DFT results

DFT (PBEsol) gives Zn4LaBa (#191) an enthalpy of formation of -0.26 eV atom⁻¹.